Relaxed structures from a DFT study of these cases:
- an As vacancy with added H near the interface of Al2O3 on cation-terminated In0.5Ga0.5As(001)
- an As vacancy near the interface of Al2O3 on cation-terminated In0.5Ga0.5As(001)

They can include metastable forms and reference structures, such as a clean host or a free molecule. Learned potentials proposed many of the starting structures, and made any amorphous part.

A periodic cell (Al58As47Ga28H3In28O98), relaxed in r2SCAN:
262
Lattice="11.849 0 0 0 11.7451 0 0.4268 0.5867 31.418" pbc="T T T"
In 6.55 5.645 0.023
In 0.486 0.119 0.065
Ga 9.12 3.148 0.104
O 7.909 10.609 0.133
Ga 2.686 3.324 0.243
In 11.455 6.63 0.28
In 6.17 0.083 0.462
Ga 2.944 9.19 0.869
Ga 9.01 9.297 0.859
As 4.419 4.76 1.528
As 7.685 1.833 1.676
As 10.294 4.729 1.67
As 1.716 1.683 1.832
As 1.583 7.494 1.849
As 7.572 7.487 1.755
As 10.584 10.802 1.899
As 4.462 10.652 2.017
In 0.099 3.244 3.135
In 5.974 3.307 3.098
Ga 9.071 0.4 3.248
Ga 3.161 6.117 3.203
Ga 8.932 6.105 3.256
In 6.051 8.994 3.298
In 0.13 9.152 3.34
Ga 3.054 0.381 3.406
As 1.742 4.674 4.64
As 7.692 10.57 4.643
As 4.511 1.834 4.732
As 10.366 1.871 4.745
As 7.58 4.664 4.72
As 10.346 7.606 4.693
As 4.403 7.617 4.759
As 1.733 10.593 4.819
In 6.102 0.292 6.143
In 0.15 6.159 6.135
In 0.1 0.357 6.216
Ga 3.103 3.276 6.164
Ga 8.993 3.278 6.22
In 6.066 6.184 6.218
Ga 3.08 9.111 6.233
Ga 9.022 9.119 6.159
As 4.476 10.594 7.631
As 7.657 1.769 7.661
As 1.711 1.868 7.653
As 4.45 4.718 7.665
As 10.387 4.747 7.664
As 1.699 7.643 7.658
As 7.705 7.654 7.676
As 10.374 10.57 7.657
Ga 3.104 0.372 9.025
Ga 9.024 0.304 9.121
In 6.074 3.263 9.126
Ga 3.044 6.157 9.098
In 6.085 9.135 9.095
In 0.132 3.334 9.198
Ga 9.138 6.25 9.208
In 11.881 9.018 9.155
As 4.47 1.756 10.547
As 1.634 10.675 10.45
As 10.389 1.78 10.594
As 7.682 4.766 10.573
As 4.49 7.577 10.552
As 7.681 10.559 10.589
As 1.696 4.848 10.686
As 10.585 7.497 10.835
Ga 3.354 9.435 11.558
Ga 3.098 3.259 11.942
In 6.141 0.37 12.028
Ga 9.079 3.332 12.034
Ga 9.053 9.033 12.01
In 11.955 0.321 12.122
In 6.103 6.162 12.143
In 0.683 6.262 12.818
As 4.436 10.569 13.359
As 1.674 1.902 13.48
As 7.659 1.924 13.499
As 4.457 4.625 13.472
As 10.231 10.613 13.487
As 10.452 4.744 13.601
As 7.701 7.631 13.601
H 0.458 8.129 13.671
Ga 3.027 0.308 14.721
Ga 2.765 5.968 14.668
Ga 8.919 0.355 14.899
In 5.951 9.091 14.902
In 5.956 3.204 15.046
Ga 9.017 6.07 15.106
In 11.597 9.071 15.063
In 11.881 3.196 15.171
As 1.576 10.657 16.135
As 4.327 7.476 16.195
As 4.488 1.435 16.323
As 7.415 10.761 16.291
As 10.326 1.554 16.535
As 1.784 4.635 16.512
As 7.611 4.562 16.559
As 10.351 7.433 16.728
Ga 2.869 9.019 17.354
Ga 8.707 9.098 17.481
Ga 3.063 2.848 17.643
In 6.273 6.47 17.73
In 0.414 0.432 18.002
Ga 8.851 2.829 18.028
O 1.51 7.983 18.133
In 6.072 0.373 18.282
In 0.543 6.143 18.306
O 7.279 8.172 18.335
O 1.619 2.052 18.602
O 7.838 1.481 18.928
O 4.335 3.301 18.942
H 9.618 3.71 19.047
O 2.8 10.011 19.041
O 8.722 10.127 19.116
O 3.342 5.993 19.498
O 4.323 0.688 19.591
Al 1.354 8.97 19.565
Al 7.188 9.272 19.739
O 5.705 10.235 19.672
O 0.735 4.58 19.769
Al 4.567 4.818 19.772
O 6.037 5.839 19.751
O 11.5 9.306 19.815
O 11.656 11.729 19.939
Al 1.158 2.911 20.075
Al 10.184 10.608 20.111
Al 4.02 10.771 20.12
O 11.819 6.932 20.465
Al 4.384 2.226 20.576
Al 8.019 1.452 20.748
O 11.468 2.468 20.819
O 6.281 2.184 20.9
O 2.281 8.311 20.925
Al 3.103 6.797 20.985
O 9.58 0.462 21.104
O 2.612 2.907 21.09
Al 0.478 5.483 21.246
O 7.208 8.187 21.174
Al 6.205 6.693 21.331
Al 11.023 8.313 21.322
O 4.765 4.013 21.364
O 9.61 9.513 21.401
O 8.577 3.073 21.501
Al 11.435 0.809 21.614
O 3.188 10.606 21.776
Al 10.307 3.261 21.943
Al 6.72 3.67 21.904
O 7.355 11.909 21.924
O 2.141 5.644 21.991
O 4.561 6.912 21.968
O 4.316 1.176 22.172
O 10.977 4.884 22.228
O 6.943 5.424 22.335
O 1.257 0.904 22.38
Al 3.088 4.061 22.432
O 9.912 7.366 22.458
Al 8.511 8.533 22.48
O 0.352 9.031 22.511
Al 2.167 9.231 22.452
Al 5.996 1.071 22.613
Al 8.991 11.478 22.805
Al 2.881 12.085 22.814
O 10.875 11.423 23.019
O 11.023 2.31 23.259
O 6.531 2.683 23.358
Al 10.3 6.008 23.481
O 1.623 3.728 23.604
O 2.896 8.084 23.62
O 4.179 4.734 23.69
O 8.568 9.944 23.658
Al 1.05 2.042 23.784
Al 3.823 6.543 23.789
O 7.621 7.67 23.82
Al 11.82 10.204 23.805
O 8.85 1.151 23.951
Al 7.291 5.97 24.026
O 1.807 10.316 24.053
O 8.967 5.156 24.228
O 2.812 1.266 24.354
O 11.771 6.341 24.436
O 6.185 12.192 24.38
Al 7.345 1.766 24.603
Al 1.203 5.088 24.725
O 5.295 6.794 24.724
Al 10.328 1.666 24.901
Al 8.192 8.922 25.088
Al 2.419 8.964 25.085
O 12.107 1.433 25.233
Al 5.055 4.641 25.238
O 6.816 4.774 25.24
O 2.651 5.925 25.246
O 11.038 9.539 25.231
O 6.371 9.529 25.386
O 9.487 7.547 25.55
Al 8.552 4.13 25.709
Al 11.42 7.752 25.699
O 10.253 3.346 25.788
Al 3.711 1.446 25.877
Al 5.413 8.141 25.884
Al 6.095 11.209 25.857
O 4.644 3.014 25.963
O 7.846 2.508 26.069
O 1.262 8.3 26.206
O 3.744 8.74 26.208
O 1.054 4.289 26.31
O 9.765 12.23 26.274
O 4.59 11.79 26.542
O 8.607 9.685 26.688
Al 10.303 10.492 26.694
Al 0.758 1.035 26.84
O 4.552 5.349 26.905
Al 2.638 5.093 27.018
O 2.413 1.476 27.122
Al 11.438 3.654 27.093
Al 9.39 6.641 27.057
O 11.155 6.557 27.055
O 6.584 7.461 27.081
O 12.114 11.16 27.062
O 6.966 12.036 27.209
O 8.736 5.031 27.254
Al 8.478 1.264 27.369
Al 2.616 8.086 27.594
Al 4.878 3.65 27.735
O 11.571 2.057 27.872
O 1.935 6.442 27.981
Al 7.641 8.829 28.031
Al 5.614 6.322 28.13
O 3.123 3.797 28.208
O 10.831 9.443 28.212
O 4.179 7.552 28.411
O 6.064 9.705 28.436
Al 5.434 12.089 28.359
O 4.935 2.079 28.471
O 8.819 2.655 28.542
O 6.286 4.603 28.479
Al 12.124 6.199 28.453
O 8.876 7.455 28.468
Al 12.222 10.406 28.623
Al 8.031 4.21 28.725
O 11.769 4.486 28.689
O 1.97 9.512 28.694
Al 3.101 1.94 28.754
O 9.255 12.039 28.822
O 3.727 11.889 29.145
Al 10.576 1.404 29.233
Al 5.205 8.559 29.431
Al 10.001 8.469 29.464
O 8.441 9.492 29.524
O 6.201 7.11 29.746
O 11.445 7.176 29.687
O 11.769 11.766 29.725
Al 3.035 10.463 29.766
Al 8.093 11.152 29.793
O 6.535 12.017 29.841
O 1.745 2.127 29.922
Al 0.661 3.534 30.023
O 8.348 4.75 30.437
O 10.912 2.676 30.573
O 4.194 9.376 30.591
H 4.16 3.282 30.69
O 1.511 4.653 31.068
O 10.483 8.83 31.178
O 2.158 10.782 31.256

A periodic cell (Al58As47Ga28H3In28O98, charge +2), relaxed in HSE06:
262
Lattice="11.849 0 0 0 11.7451 0 0.4268 0.5867 31.418" pbc="T T T"
In 0.488 0.115 0.045
In 6.516 5.635 0.007
Ga 9.093 3.144 0.078
O 7.873 10.596 0.127
Ga 2.657 3.316 0.215
In 11.44 6.606 0.266
In 6.149 0.064 0.458
Ga 2.923 9.176 0.828
Ga 8.978 9.278 0.822
As 4.404 4.736 1.508
As 7.66 1.818 1.653
As 10.271 4.714 1.651
As 7.542 7.464 1.731
As 1.695 1.671 1.813
As 1.559 7.481 1.817
As 10.565 10.784 1.86
As 4.441 10.628 1.998
In 0.066 3.223 3.088
In 5.949 3.277 3.057
Ga 9.046 0.377 3.195
Ga 3.129 6.098 3.151
Ga 8.901 6.08 3.219
In 6.023 8.965 3.254
In 0.103 9.132 3.286
Ga 3.033 0.36 3.371
As 1.714 4.645 4.593
As 10.323 7.586 4.645
As 7.661 10.545 4.595
As 4.493 1.81 4.7
As 10.339 1.847 4.696
As 7.544 4.633 4.682
As 4.367 7.596 4.711
As 1.701 10.565 4.774
In 0.115 6.123 6.05
In 6.078 0.26 6.085
In 11.91 0.325 6.133
Ga 3.071 3.246 6.107
In 5.999 6.139 6.135
Ga 8.992 9.09 6.088
Ga 8.95 3.233 6.159
Ga 3.065 9.101 6.176
As 7.617 1.732 7.625
As 1.693 1.798 7.586
As 4.419 4.676 7.628
As 10.373 4.696 7.589
As 1.669 7.604 7.577
As 7.622 7.628 7.576
As 4.463 10.573 7.596
As 10.33 10.562 7.594
Ga 3.094 0.343 8.989
Ga 3.036 6.166 9.009
Ga 8.996 6.156 9.016
In 6.058 9.103 9.041
In 11.924 9.067 9.008
Ga 8.986 0.275 9.076
In 6.026 3.208 9.078
In 11.939 3.222 9.079
As 1.643 10.628 10.419
As 7.659 4.694 10.512
As 4.473 7.54 10.5
As 10.334 7.642 10.546
As 4.433 1.737 10.551
As 10.367 1.731 10.564
As 1.732 4.714 10.567
As 7.616 10.552 10.558
Ga 3.349 9.376 11.549
In 11.702 5.89 11.867
In 6.07 0.317 12.027
In 11.975 0.287 12.044
Ga 3.078 3.201 12.01
Ga 8.986 3.215 12
In 6.104 6.124 12.036
Ga 8.917 9.048 12.024
As 4.506 4.62 13.435
As 4.394 10.506 13.38
As 10.322 10.51 13.422
As 1.65 1.821 13.492
As 7.638 1.813 13.508
As 10.309 4.637 13.629
As 7.608 7.608 13.557
H 2.041 6.934 14.065
Ga 3.135 6.067 14.846
Ga 3.007 11.981 14.77
Ga 8.987 0.28 14.903
In 5.96 9.111 14.941
In 11.851 3.12 15.132
In 5.965 3.162 15.056
Ga 8.973 6.168 15.093
In 11.426 9.202 15.352
As 1.592 10.591 16.243
As 4.589 1.298 16.321
As 2.038 4.374 16.251
As 7.456 10.749 16.308
As 4.447 7.51 16.387
As 7.654 4.539 16.527
As 10.379 1.501 16.567
As 10.355 7.357 16.78
Ga 8.739 9.088 17.509
Ga 2.886 8.991 17.564
Ga 3.195 2.658 17.681
In 6.429 6.444 17.788
Ga 8.888 2.811 18.041
In 0.487 0.394 18.109
O 1.494 7.828 18.216
In 1.632 5.766 18.271
O 7.345 8.173 18.407
In 6.155 12.085 18.356
O 1.649 2.085 18.623
O 7.866 1.498 18.957
O 4.351 3.354 18.955
H 9.66 3.723 19.026
O 3.11 10.034 18.988
O 8.746 10.165 19.12
O 3.355 6.011 19.548
O 4.393 0.754 19.606
O 5.852 10.355 19.735
O 0.806 4.639 19.815
Al 4.622 4.825 19.829
O 6.046 5.874 19.781
Al 0.917 8.379 19.76
Al 7.261 9.307 19.791
O 11.291 9.266 19.847
O 11.666 11.714 19.997
Al 1.2 2.934 20.119
Al 4.114 10.82 20.145
Al 10.145 10.675 20.159
Al 4.438 2.256 20.632
O 11.897 7.088 20.684
Al 8.04 1.498 20.788
O 11.496 2.515 20.816
O 6.32 2.251 20.922
O 2.299 8.353 20.882
O 9.6 0.53 21.121
O 2.652 2.935 21.115
Al 3.14 6.862 21.073
O 7.211 8.22 21.216
Al 0.489 5.541 21.293
O 4.778 4.046 21.403
Al 6.241 6.718 21.369
O 8.605 3.125 21.517
Al 10.9 8.431 21.479
O 9.51 9.658 21.51
Al 11.444 0.86 21.662
O 3.243 10.648 21.783
Al 10.331 3.304 21.949
O 7.378 11.954 21.946
Al 6.789 3.696 21.955
O 2.17 5.675 22
O 4.604 6.939 21.982
O 4.355 1.203 22.197
O 10.956 4.951 22.217
O 1.282 0.943 22.389
O 6.967 5.454 22.369
Al 2.176 9.3 22.409
Al 3.101 4.091 22.466
O 9.839 7.438 22.512
O 0.349 9.137 22.506
Al 8.429 8.605 22.567
Al 6.025 1.093 22.663
Al 9.007 11.483 22.823
Al 2.905 12.113 22.828
O 10.886 11.47 23.049
O 11.049 2.335 23.243
O 6.565 2.703 23.389
Al 10.274 6.061 23.507
O 1.62 3.773 23.605
O 2.885 8.105 23.569
O 4.181 4.768 23.719
O 8.533 9.996 23.739
Al 1.078 2.076 23.799
Al 11.858 10.282 23.842
Al 3.812 6.57 23.852
O 7.584 7.714 23.882
O 8.876 1.18 23.954
O 1.845 10.361 24.038
Al 7.27 6.012 24.075
O 8.955 5.204 24.253
O 6.209 0.471 24.408
O 2.825 1.31 24.36
O 11.765 6.384 24.422
Al 7.38 1.777 24.629
Al 1.193 5.133 24.733
O 5.3 6.827 24.744
Al 10.339 1.694 24.909
Al 2.428 8.982 25.048
O 12.116 1.465 25.233
O 2.638 5.974 25.245
Al 8.181 8.958 25.152
O 11.052 9.583 25.235
Al 5.065 4.641 25.256
O 6.816 4.791 25.261
O 6.373 9.565 25.438
O 9.496 7.587 25.558
Al 8.561 4.157 25.722
Al 11.422 7.799 25.703
O 10.267 3.381 25.775
Al 3.711 1.475 25.896
Al 5.42 8.172 25.913
Al 6.102 11.243 25.89
O 4.644 3.032 25.98
O 7.868 2.536 26.081
O 1.272 8.334 26.175
O 3.745 8.772 26.172
O 9.771 0.519 26.285
O 1.056 4.33 26.308
O 4.599 11.832 26.563
O 8.624 9.716 26.726
Al 10.31 10.528 26.708
Al 0.755 1.072 26.847
O 4.545 5.369 26.9
Al 2.638 5.126 27.023
O 11.166 6.591 27.045
O 2.41 1.505 27.129
Al 11.439 3.689 27.09
Al 9.402 6.669 27.061
O 6.612 7.478 27.081
O 12.111 11.199 27.059
O 6.968 12.079 27.23
O 8.752 5.058 27.261
Al 8.487 1.296 27.385
Al 2.622 8.124 27.562
Al 4.867 3.684 27.744
O 11.57 2.096 27.873
O 1.945 6.484 27.97
Al 5.625 6.343 28.114
Al 7.666 8.841 28.057
O 3.115 3.832 28.209
O 10.855 9.466 28.212
Al 12.138 6.229 28.439
O 4.199 7.593 28.355
Al 5.433 12.153 28.369
O 4.925 2.126 28.494
O 8.82 2.684 28.547
O 6.285 4.629 28.463
O 8.894 7.472 28.479
O 6.109 9.71 28.467
Al 0.388 10.437 28.611
Al 8.026 4.232 28.719
O 11.772 4.52 28.681
O 1.986 9.552 28.658
Al 3.095 1.976 28.761
O 9.249 12.07 28.834
Al 10.576 1.427 29.226
O 3.733 11.927 29.151
Al 5.209 8.569 29.415
Al 10.028 8.486 29.46
O 8.48 9.512 29.534
O 6.173 7.106 29.747
O 11.473 7.201 29.679
Al 3.046 10.489 29.739
O 11.772 11.793 29.712
Al 8.077 11.164 29.779
O 6.53 12.048 29.843
O 1.736 2.154 29.924
Al 0.643 3.553 30.013
O 8.315 4.758 30.441
O 10.895 2.7 30.562
O 4.184 9.381 30.563
H 4.147 3.277 30.674
O 1.487 4.661 31.072
O 10.475 8.799 31.189
O 2.155 10.786 31.225

A periodic cell (Al58As47Ga28H3In28O98, charge +2), relaxed in HSE06:
262
Lattice="11.849 0 0 0 11.7451 0 0.4268 0.5867 31.418" pbc="T T T"
In 6.513 5.646 0.016
In 0.489 0.121 0.052
Ga 9.091 3.154 0.085
O 7.871 10.604 0.133
Ga 2.658 3.327 0.227
In 11.433 6.623 0.277
In 6.147 0.074 0.464
Ga 2.92 9.185 0.834
Ga 8.976 9.289 0.835
As 4.399 4.754 1.517
As 7.653 1.832 1.661
As 10.263 4.729 1.659
As 7.535 7.479 1.74
As 1.688 1.685 1.821
As 1.549 7.502 1.833
As 10.56 10.801 1.868
As 4.433 10.644 2.004
In 0.06 3.24 3.097
In 5.943 3.296 3.069
Ga 9.041 0.396 3.205
Ga 3.123 6.116 3.163
Ga 8.893 6.097 3.231
In 6.014 8.982 3.264
In 0.097 9.159 3.305
Ga 3.024 0.375 3.382
As 1.704 4.666 4.602
As 7.651 10.565 4.602
As 4.479 1.833 4.71
As 10.329 1.871 4.707
As 7.531 4.658 4.697
As 4.355 7.62 4.724
As 10.316 7.607 4.656
As 1.687 10.597 4.799
In 6.068 0.283 6.089
Ga 3.054 3.267 6.123
In 0.112 6.149 6.064
Ga 8.983 9.113 6.096
In 11.906 0.373 6.166
Ga 8.944 3.261 6.17
In 5.985 6.167 6.156
Ga 3.046 9.119 6.193
As 7.602 1.76 7.627
As 1.664 1.867 7.634
As 4.392 4.705 7.645
As 10.367 4.725 7.601
As 1.66 7.621 7.604
As 7.619 7.65 7.59
As 4.442 10.607 7.599
As 10.32 10.589 7.599
Ga 3.071 0.379 8.99
Ga 9.005 6.183 9.037
In 6.041 9.133 9.03
In 11.89 9.076 9.021
Ga 8.977 0.307 9.072
In 6.006 3.234 9.076
Ga 3.001 6.162 9.057
In 11.936 3.328 9.158
As 1.629 10.647 10.41
As 7.649 4.71 10.505
As 4.467 7.562 10.499
As 7.584 10.596 10.542
As 4.398 1.783 10.558
As 10.363 1.761 10.561
As 10.329 7.647 10.569
As 1.645 4.856 10.7
Ga 3.341 9.402 11.532
In 11.944 0.285 12.034
In 6.049 0.357 12.017
Ga 2.991 3.228 11.991
Ga 8.999 3.256 11.988
In 6.144 6.197 12.014
Ga 8.92 9.103 11.974
In 11.847 6.296 12.216
As 4.567 4.589 13.364
As 4.401 10.511 13.367
As 10.31 10.515 13.424
As 1.654 1.789 13.494
As 7.675 1.8 13.488
As 10.322 4.674 13.577
H 0.55 7.594 13.567
As 7.668 7.616 13.551
Ga 2.992 11.926 14.786
In 6.013 9.122 14.88
Ga 9.005 12.003 14.91
In 6 3.092 15.039
In 11.795 3.087 15.036
In 11.568 8.874 14.998
Ga 9.001 6.116 15.106
Ga 3.587 5.722 15.197
As 1.523 10.491 16.145
As 4.585 1.266 16.312
As 1.99 4.317 16.284
As 7.47 10.733 16.314
As 4.523 7.568 16.435
As 7.65 4.5 16.521
As 10.39 1.498 16.564
As 10.389 7.348 16.738
Ga 2.837 9.01 17.541
Ga 8.792 9.075 17.485
Ga 3.204 2.585 17.716
In 6.507 6.415 17.816
Ga 8.895 2.795 18.043
In 0.484 12.074 18.069
O 1.505 7.807 18.219
In 1.639 5.751 18.288
In 6.17 12.063 18.349
O 7.401 8.151 18.403
O 1.648 2.024 18.631
O 7.873 1.482 18.958
O 4.354 3.337 18.959
H 9.654 3.717 19.03
O 3.084 10.058 18.96
O 8.76 10.161 19.103
O 3.367 5.997 19.547
O 4.408 0.743 19.601
O 5.85 10.323 19.713
O 0.811 4.608 19.813
Al 4.63 4.808 19.832
O 6.057 5.855 19.79
Al 0.921 8.361 19.759
O 11.298 9.247 19.845
Al 7.28 9.293 19.776
O 11.663 11.699 19.974
Al 1.202 2.897 20.12
Al 4.112 10.806 20.128
Al 10.149 10.659 20.15
Al 4.448 2.24 20.639
O 11.907 7.066 20.68
Al 8.044 1.486 20.788
O 11.496 2.495 20.82
O 6.326 2.243 20.923
O 2.311 8.343 20.872
O 9.604 0.515 21.118
O 2.656 2.915 21.113
Al 3.146 6.848 21.072
O 7.216 8.209 21.208
Al 0.494 5.517 21.29
O 4.778 4.032 21.406
Al 6.247 6.708 21.375
O 8.61 3.111 21.52
Al 10.904 8.413 21.474
O 9.512 9.637 21.497
Al 11.447 0.836 21.648
O 3.243 10.637 21.769
O 7.382 11.942 21.945
Al 10.335 3.287 21.955
Al 6.798 3.683 21.96
O 2.174 5.659 21.992
O 4.609 6.928 21.981
O 4.362 1.185 22.198
O 10.959 4.936 22.216
O 1.282 0.93 22.384
O 6.971 5.441 22.373
Al 2.181 9.289 22.401
Al 3.104 4.077 22.466
O 9.842 7.422 22.508
O 0.354 9.12 22.501
Al 8.434 8.593 22.562
Al 6.031 1.077 22.669
Al 9.012 11.475 22.823
Al 2.906 12.099 22.826
O 10.891 11.453 23.036
O 11.052 2.329 23.253
O 6.57 2.689 23.392
Al 10.277 6.047 23.506
O 1.622 3.763 23.603
O 2.888 8.095 23.563
O 4.182 4.759 23.72
O 8.539 9.984 23.732
Al 1.075 2.064 23.797
Al 11.861 10.269 23.837
Al 3.814 6.56 23.854
O 7.585 7.706 23.876
O 8.883 1.168 23.956
O 1.85 10.352 24.027
Al 7.271 6.004 24.078
O 8.957 5.195 24.255
O 6.218 0.458 24.411
O 2.825 1.301 24.357
O 11.765 6.373 24.423
Al 7.387 1.765 24.632
Al 1.194 5.122 24.734
O 5.302 6.821 24.743
Al 10.34 1.693 24.918
Al 2.431 8.973 25.043
Al 8.183 8.952 25.148
O 12.118 1.456 25.235
O 2.638 5.968 25.242
O 11.054 9.578 25.233
Al 5.064 4.634 25.26
O 6.816 4.784 25.263
O 6.374 9.559 25.435
O 9.495 7.583 25.558
Al 8.563 4.153 25.727
Al 11.422 7.793 25.703
O 10.27 3.38 25.782
Al 3.709 1.47 25.897
Al 5.421 8.167 25.913
Al 6.104 11.235 25.897
O 4.642 3.028 25.982
O 7.873 2.531 26.081
O 1.273 8.329 26.17
O 3.745 8.766 26.168
O 9.771 0.517 26.292
O 1.058 4.324 26.31
O 4.599 11.828 26.562
O 8.623 9.714 26.722
Al 10.311 10.524 26.708
Al 0.754 1.069 26.851
O 4.543 5.367 26.9
Al 2.636 5.123 27.028
O 11.165 6.592 27.05
O 2.409 1.503 27.13
Al 11.441 3.689 27.097
Al 9.4 6.67 27.065
O 6.61 7.474 27.082
O 12.112 11.195 27.062
O 6.968 12.077 27.234
O 8.749 5.06 27.264
Al 8.486 1.296 27.393
Al 2.62 8.123 27.562
Al 4.865 3.682 27.748
O 11.569 2.094 27.876
O 1.941 6.484 27.969
Al 5.622 6.343 28.118
Al 7.662 8.845 28.056
O 3.114 3.831 28.213
O 10.85 9.469 28.216
Al 12.135 6.232 28.448
O 4.196 7.592 28.357
Al 5.431 12.15 28.374
O 4.923 2.123 28.497
O 8.813 2.689 28.549
O 6.281 4.63 28.467
O 8.891 7.477 28.481
O 6.099 9.71 28.459
Al 12.235 10.436 28.616
Al 8.023 4.237 28.725
O 11.774 4.521 28.685
O 1.983 9.549 28.659
Al 3.092 1.974 28.763
O 9.249 12.076 28.843
O 3.729 11.924 29.149
Al 10.58 1.427 29.235
Al 5.205 8.571 29.417
Al 10.021 8.492 29.465
O 8.47 9.517 29.533
O 6.17 7.11 29.749
O 11.468 7.206 29.686
Al 3.042 10.487 29.741
O 11.774 11.794 29.716
Al 8.076 11.171 29.787
O 6.525 12.047 29.848
O 1.734 2.155 29.927
Al 0.644 3.556 30.021
O 8.312 4.766 30.445
O 10.894 2.705 30.566
O 4.181 9.382 30.567
H 4.148 3.286 30.686
O 1.487 4.666 31.076
O 10.468 8.812 31.192
O 2.151 10.791 31.226
